Computed values

Task: estimate the TM result for trigonal Ni2In3 in #164.
Answer: N(E) within ~0.4 eV of E_F 0.352 states/eV per atom

Q: What does HSE03 give for neutral Zr_i in tetragonal Zr2Cu2GeSiP2 in #115 (cell size N_atoms = 32)?
A: The N(E) within ~0.4 eV of E_F is 0.235 states/eV per atom.

Task: estimate the WC result for Sr_La in tetragonal La2NiAl4Ge2 in #139 (1/8 substitution).
Answer: N(E) within ~0.4 eV of E_F 0.448 states/eV per atom

Task: estimate the mBEEF result for Sn_W in hexagonal WAl5 in #182 (1/8 substitution).
Answer: N(E) within ~0.4 eV of E_F 0.300 states/eV per atom

Task: estimate the HISS result for a neutral Ga vacancy (4-fold site) in La2Ag4InGa3 in P-4m2 (30-atom cell).
Answer: N(E) within ~0.4 eV of E_F 0.495 states/eV per atom

Task: estimate the DFT-HSE06 result for Rh_Co in cubic Ir7Co in #225 (1/4 substitution).
Answer: N(E) within ~0.4 eV of E_F 0.614 states/eV per atom, spin polarisation in the vicinity of the Fermi level -1.62 % and largest single-site spin moment (m_max) 2.442 Bohr magnetons

Task: estimate the optB86b-vdW result for neutral C_i in orthorhombic PdTe2 in #62 (cell size N_atoms = 24).
Answer: N(E) within ~0.4 eV of E_F 0.445 states/eV per atom

Q: What does mBEEF give for tetragonal W8Ge2GaSi13 in #107 (close dopant pair)?
A: The N(E) within ~0.4 eV of E_F is 0.197 states/eV per atom.

Q: What does DFT (LDA) give for neutral v_Zr in cubic ZrBi in #198 (cell size N_atoms = 32)?
A: The N(E) within ~0.4 eV of E_F is 0.613 states/eV per atom.

Task: estimate the WC result for ScNi4Ga in F-43m.
Answer: N(E) within ~0.4 eV of E_F 0.770 states/eV per atom

Task: estimate the r²SCAN+SOC result for Ag substituting for In in Mg7In in C2/m (1 in 4).
Answer: N(E) within ~0.4 eV of E_F 0.379 states/eV per atom

Q: What does DFT-r2SCAN give for neutral v_Si in rhombohedral Mg2Pd3Si in #166 (cell size N_atoms = 24)?
A: The N(E) within ~0.4 eV of E_F is 0.323 states/eV per atom.

Task: estimate the DFT-HSE06 result for Nb substituting for V in VCo3 in Pm-3m (1 in 8).
Answer: N(E) within ~0.4 eV of E_F 0.353 states/eV per atom

Task: estimate the HISS result for Ta_Ti (next to 12 Ti) in tetragonal Ti4Zn in #139 (1/20 substitution) (remark: doubtful: it relaxed to a cell whose proportions differ from the given one's by over 8%).
Answer: N(E) within ~0.4 eV of E_F 0.640 states/eV per atom

Task: estimate the DFT-r2SCAN result for Pb_Sn in cubic CuSn2 in #225 (1/16 substitution) (remark: doubtful).
Answer: N(E) within ~0.4 eV of E_F 0.456 states/eV per atom

Task: estimate the DFT-HSE06 result for tetragonal ordered Ta0.5Nb0.5Sn2 in #140.
Answer: N(E) within ~0.4 eV of E_F 0.434 states/eV per atom